{"compound": "clean W(110)", "system": "C atom (bonded to 2 H, O and C) of intact adsorbed BuOH, 0.88 nm⁻² coverage", "method": "PBEsol ΔSCF on r2SCAN+rVV10 geometries", "remark": "its lab check passed, but had no case like this", "core-level C 1s binding energy (from the Fermi level, calibrated to one measured line) [eV]": 286.60}
{"compound": "unsupported 8-cation-layer HfO₂ (1̄01) slab cleaved from the monoclinic P21/c phase", "system": "O → 2 Cl substitution, 1 per 35 Å² on each side", "method": "r2SCAN+rVV10", "remark": "not checked against measurements; the k-mesh can miss a band edge", "ionisation energy (mean of both faces) [eV]": 8.41, "electron affinity (mean of both faces) [eV]": 4.30, "theoretical band gap (counting any surface states) [eV]": 4.12}
{"compound": "α-quartz silicon(IV) oxide", "system": "vacancy–Hf complex (V_O–Hf_Si), M_tot = 0 μ_B at q = 0, M_tot = 1 μ_B at q = -1", "method": "HSE", "remark": "the same atoms are lower as another defect", "mass-weighted displacement ΔQ between the charge states (0/-1) [amu^½ Å]": 2.25, "largest displacement of an atom between the charge states (0/-1) [Å]": 0.19}
{"compound": "the gas-phase ion-pair formation e⁻ + SnCl2Br2 → SnClBr2⁺ + Cl⁻ + e⁻", "method": "ωB97M-V//ωB97X-D3(BJ)", "remark": "not checked against measurements", "thermochemical threshold energy at 0 K [eV]": 8.31}
{"compound": "Li-Nb co-doped h-BN-like GaN (12.5% Li, 12.5% Nb of cation sites), constrained to be planar", "system": "σ = 0, single SQS configuration, Ga₃₆Li₆Nb₆N₄₈", "method": "HSE06 on r2SCAN+rVV10 geometries", "remark": "not checked against measurements", "energy relative to the wurtzite phase [meV per formula unit]": 200.7}
{"compound": "hafnon (hafnium(IV) silicate)", "system": "H–N complex (Hᵢ–N_O), charge -1, spin 1/2, about C1 symmetry, nucleus: Si with 4 O at 1.61 to 1.63 Å, 3.68 Å from the atom with the most spin", "method": "HSE", "remark": "this charge is never the stable one; the isotropic part lacks core polarization", "isotropic ²⁹Si hyperfine coupling a [MHz]": -1.56, "axial ²⁹Si hyperfine coupling b (A∥ = a + 2b) [MHz]": -1.13}
{"compound": "bare Cu(111)", "system": "full inhibitor layer of ethanol (bound by EtOH → C2H5O* + ½ H2), 1.48 nm² cell, 4.7 molecules per nm²", "method": "rev-vdW-DF2//r2SCAN+rVV10", "remark": "r2SCAN+rVV10 missed its lab check on layers' densities and losses", "mean reaction energy per molecule [eV]": -0.23, "reaction energy of putting back the most weakly held molecule [eV]": -0.11}
{"compound": "system of two uncharged Be atoms in free space", "system": "pair energy minus the sum of the isolated-atom energies, lowest state found", "method": "scalar-relativistic MP2", "remark": "not checked against measurements", "interaction energy (2 Å apart) [eV]": 0.190, "interaction energy (2.2 Å apart) [eV]": 0.047}
{"compound": "amorphous Ga2O3", "system": "Ga atom (neighbours O at 1.88, 1.90, 1.95 and 2.08 Å; H at 1.59 Å; nearest metal Ga at 2.94 Å; 1.59 Å from the defect) at an O vacancy holding one H (charge 0; as H on metal; the missing O was bonded to 3 Ga; nearest metals Ga at 1.7 Å, Ga at 1.9 Å, Ga at 2.1 Å, Ga at 2.8 Å and Ga at 3.1 Å)", "method": "LAK on r2SCAN geometries", "remark": "not checked against measurements; a learned potential made the glass; the isotropic part lacks core polarization; this form is never the stable one in HSE06", "isotropic ⁶⁹Ga hyperfine coupling [MHz]": 148, "principal ⁶⁹Ga hyperfine value (smallest in size) [MHz]": 142, "principal ⁶⁹Ga hyperfine value (middle in size) [MHz]": 142, "principal ⁶⁹Ga hyperfine value (largest in size) [MHz]": 159}
{"compound": "H⁻ + W(O)H⁺ ion-pair channel of gas-phase W(O)H₂ under electron impact", "method": "ωB97M-V//ωB97X-D3(BJ)", "remark": "not checked against measurements", "thermochemical threshold energy at 0 K [eV]": 10.52}
{"compound": "bare TiN(100)", "system": "surface Ti atom (bonded to 5 N, and to N of the adsorbate; 0.1 Å below the adsorbate-free surface's top heavy atom; one of 2 alike) beside intact adsorbed SiMe2(NMe2)2, coverage 0.86 per nm²", "method": "r2SCAN+rVV10", "shortest bond length Ti-N [Å]": 2.07, "longest bond length Ti-N [Å]": 2.13, "bond length Ti-N (to the adsorbate) [Å]": 2.51}
{"compound": "Ni2Si", "space_group": "Pnma", "system": "free-standing 0.18 nm thick (010) film, 1 atomic layer", "method": "RPBE on rescaled r2SCAN geometries", "density of states at the Fermi level [states/(eV atom)]": 0.744}
{"compound": "non-crystalline In–Ga–Zn oxide with [In]:[Ga]:[Zn] = 1:1:4", "system": "Zn atom (bonded to 4 O at 1.88 to 2.08 Å) (the 3rd highest in coupling of 3 such), quenched sample no. 2, free of defects", "method": "r2SCAN with semicore states", "remark": "such values missed their lab check; a learned potential made the glass", "quadrupole coupling C_Q of ⁶⁷Zn [MHz]": -24.0}
{"compound": "SiC* → C* + Si* on Ir(211)", "method": "optB88-vdW//rev-vdW-DF2", "remark": "the same calculation in rev-vdW-DF2 missed its lab check", "activation barrier from the adsorbed reactant [eV]": 0.31}
{"compound": "hafnium zirconate", "space_group": "Cmmm, No. 65", "system": "La replacing Zr", "method": "DD-RSH-CAM", "remark": "a lower state may be missing; this method missed its lab check on levels", "zero phonon line (electron capture at charge 0) [eV]": 5.12, "relaxation energy (electron capture at charge 0) [eV]": 1.62, "mean phonon energy (electron capture at charge 0) [meV]": 47, "lower bound on the Huang Rhys factor (electron capture at charge 0)": 34.2, "classical barrier to nonradiative capture (electron capture at charge 0) [eV]": 1.89, "emission peak if radiative (electron capture at charge 0) [eV]": 3.50}
{"compound": "β-Si3N4(0001) with 6.0 OH and 6.0 NH per nm²", "system": "tricarbonyl(trimethylenemethane)ruthenium adsorbed on a full inhibitor layer of bis(dimethylamino)dimethylsilane (bound by SiMe2(NMe2)2 + H* → SiC4H12N* + C2H7N; 2.0 per nm²), 1.50 nm² cell", "method": "ωB97M-V//r2SCAN+rVV10", "remark": "not checked against measurements; the slab has a lower form", "molecular adsorption energy (negative if bound) [eV]": -0.42}
{"compound": "MgO(111) after surface hydroxylation, with 13.1 OH/nm² in bridging positions", "system": "surface Mg atom (bonded to 5 O, and to O of the adsorbate; 1.1 Å below the adsorbate-free surface's top heavy atom; one of 3 alike) beside the adsorbed product of the step OH* + MeSO3H → O3SMe* + H2O, 1.09 nm⁻² coverage", "method": "PBEsol ΔSCF on r2SCAN+rVV10 geometries", "remark": "its lab check passed, but had no case like this; its calibration, in a metal, may not carry over; the product may have lower forms", "core-level Mg 2p3/2 binding energy (from the vacuum level of the adsorbate-free surface, calibrated to one measured line) [eV]": 51.62}
{"compound": "α-quartz germanium(IV) oxide", "space_group": "P3₁21, No. 152", "system": "As replacing O, using elemental reference phases for the atomic chemical potentials", "method": "HSE", "remark": "not checked against measurements", "formation energy with Fermi level at valence band top (charge -1) [eV]": 9.58}
{"compound": "gaseous Zn(SiH3)2", "system": "name: bis(silyl)zinc", "method": "ωB97M-V without VV10//ωB97X-D3(BJ)", "dipole moment [D]": 0.00}
{"compound": "asymmetric 51.7° grain boundary (6 -8 5)/(2 0 -1) (Σ25) in fluorite NiSi2", "method": "r²SCAN", "excess volume per area [Å]": 0.34, "shortest Si-Si distance [Å]": 2.33, "shortest Si-Ni distance [Å]": 2.19, "shortest Ni-Ni distance [Å]": 2.49}
{"compound": "second transition state (TS2) in the mechanism by which HF cleaves the Ge–O bond of GeCl(OH)₂-OGeH₃ (a cluster representing GeO₂) in water", "system": "3 further explicit waters, etchant at 1 mol/L, associative path; at this point: H transfer", "method": "ωB97M-V/SMD//B3LYP-D4", "Ge-O Wiberg bond order (bond to the leaving group)": 0.61, "intrinsic atomic orbital charge on the central Ge [e]": 1.66, "intrinsic atomic orbital charge on the leaving O [e]": -0.81}
{"compound": "reaction Hf(Cp)* → Hf* + (Cp)* on Hf/N-terminated HfN(100)", "method": "harmonic transition-state theory on rev-vdW-DF2", "remark": "this method missed its lab check on barriers; the program warned about an electronic state; the saddle has no imaginary mode on a rigid slab; close to its periodic image, so may depend on the cell's size; a much lower path may exist", "log10 of the forward rate constant in s⁻¹ (200 °C)": -4.1, "log10 of the forward rate constant in s⁻¹ (300 °C)": -1.2, "log10 of the forward rate constant in s⁻¹ (400 °C)": 0.9, "log10 of the backward rate constant in s⁻¹ (300 °C, per site at unit coverages)": 7.5}
{"compound": "the reaction CH3CH* → CH3C* + H* on Ru(10-15)", "method": "rev-vdW-DF2", "remark": "not checked against measurements", "reaction energy (each species adsorbed separately) [eV]": -0.58}
{"compound": "non-crystalline In–Ga–Zn oxide with [In]:[Ga]:[Zn] = 1:3:2", "system": "O atom (bonded to 2 Ga and 1 Zn; 3.58 Å from the defect) at an O vacancy holding one H (charge -1; as H on metal; the missing O was bonded to 2 In and 1 Ga; nearest metals In at 1.4 Å, In at 1.8 Å, Ga at 2.3 Å, Zn at 3.4 Å and Zn at 3.4 Å)", "method": "HSE06 on r2SCAN geometries", "remark": "such values missed their lab check; a learned potential made the glass; metals trap two of the electrons, and in HSE06 such forms are almost never as stable as charge +1", "quadrupole coupling C_Q of ¹⁷O [MHz]": 5.71}
{"compound": "non-crystalline In–Ga–Zn oxide with [In]:[Ga]:[Zn] = 3:2:1", "system": "O atom (bonded to 2 In and 1 Ga; 3.38 Å from the defect) at an O vacancy (charge 0; the missing O was bonded to 2 In and 1 Ga; nearest metals In at 1.7 Å, In at 1.8 Å, Ga at 2.4 Å, In at 3.0 Å and Ga at 3.4 Å)", "method": "r²SCAN", "remark": "such values missed their lab check; a learned potential made the glass", "quadrupole coupling C_Q of ¹⁷O [MHz]": 2.94, "field-gradient asymmetry η": 0.87}
{"compound": "second intermediate in the aqueous cleavage of the In-O bond of In(OH)2(H2O)-OSn(OH)3 (a cluster model of an oxide of In, Ga, Zn or Sn, such as IGZO or ITO) by HF2⁻", "system": "3 further explicit waters, etchant at 1 mol/L, a path on which the metal first binds the new group; at this point: with the bond whole and a new group other than water on the metal", "method": "ωB97M-V/SMD//B3LYP-D4", "In-O Wiberg bond order (bond to the leaving group)": 0.28, "intrinsic atomic orbital charge on the central In [e]": 1.60, "intrinsic atomic orbital charge on the leaving O [e]": -0.87}
{"compound": "dissociation of RuH₂Cl₂ into RuHCl₂ and H in the gas phase", "method": "PBE0-D3(BJ)//ωB97X-D3(BJ)", "remark": "not checked against measurements", "bond dissociation energy at 0 K [eV]": 2.35}
{"compound": "non-crystalline InGaZnO₄ formed by cooling at 270 kelvin per picosecond", "system": "Ga atom (bonded to 4 O; 3.50 Å from the defect) at interstitial H (charge -1; as a hydroxyl; nearest metals In at 2.5 Å, In at 2.5 Å, In at 2.8 Å, Zn at 2.8 Å and In at 3.0 Å)", "method": "r²SCAN", "remark": "not checked against measurements; a learned potential made the glass; metals trap two of the electrons, and in HSE06 such forms are almost never as stable as charge +1; without the cell's charged background, about 0.2 eV higher per unit of positive charge; with the core hole its sign may differ", "initial-state Ga 1s binding-energy shift (relative to its element's mean in the defect-free film) [eV]": -0.08, "initial-state Ga 1s binding-energy shift (relative to the same atom without the defect) [eV]": -0.15}
{"compound": "hydrogenated amorphous silicon carbide (SiC:H) with 42% H (modelled as Si40C44H60)", "system": "reaction Si-H + H2O → Si-OH + H2 of one molecule with one Si-H bond, at one 1.49 Å bond picked for a low transition state, with the attacked Si bonded to H at 1.49, C at 1.86, C at 1.90 and C at 1.92 Å, and the leaving H to 1 Si", "method": "r2SCAN on r2SCAN+rVV10 geometries", "remark": "the same calculation in r2SCAN+rVV10 missed its lab check on reaction energies; the glass is a bond-switching model", "reaction energy (from the free gas and the empty glass, with the by-product removed to the gas, negative if favourable) [eV]": -0.92}
{"compound": "non-crystalline In–Ga–Zn oxide with [In]:[Ga]:[Zn] = 2:2:1", "system": "Ga atom (neighbours O at 1.85, 1.86, 1.86 and 1.90 Å; nearest metal In at 2.82 Å; 2.33 Å from the defect) at interstitial H (charge 0; as H on metal; nearest metals In at 2.3 Å, Ga at 2.3 Å, In at 2.4 Å, Ga at 2.4 Å and Ga at 2.9 Å)", "method": "r²SCAN", "remark": "a learned potential made the glass; this method's Ga and In couplings were 30 to 70% too small in two measured radicals; the isotropic part lacks core polarization; this form is never the stable one in HSE06", "isotropic ⁶⁹Ga hyperfine coupling [MHz]": -66.9, "principal ⁶⁹Ga hyperfine value (smallest in size) [MHz]": -65.0, "principal ⁶⁹Ga hyperfine value (middle in size) [MHz]": -67.4, "principal ⁶⁹Ga hyperfine value (largest in size) [MHz]": -68.3}
{"compound": "LaCoAl₄", "space_group": "Pmma, No. 51", "system": "structure optimized with r2SCAN, axes chosen so that a > c > b", "method": "PBEsol + Boltzmann transport with a constant mean free path", "remark": "not checked against measurements", "transverse orbital magnetoresistance Δρ/ρ (averaged over three axes, with field times mean free path at 100 T nm) [%]": 3.6, "transverse orbital magnetoresistance Δρ/ρ (averaged over three axes, with field times mean free path at 1000 T nm) [%]": 90, "longitudinal orbital magnetoresistance Δρ/ρ (averaged over three axes, with field times mean free path at 100 T nm) [%]": 0.89, "longitudinal orbital magnetoresistance Δρ/ρ (averaged over three axes, with field times mean free path at 1000 T nm) [%]": 9.2}
{"compound": "[Al(C₁₀H₁₂N₂O₈)]⁻(aq)", "system": "distorted octahedral, singlet, ligand bound by 2 amine N and 4 carboxyl O; ligand, in any protonation state: ethylenediaminetetraacetate", "method": "B3LYP-D4/C-PCM with no outer waters", "shortest bond length from Al to the ligand's carboxyl O [Å]": 1.865, "longest bond length from Al to the ligand's carboxyl O [Å]": 1.888, "bond length from Al to the ligand's amine N [Å]": 2.084}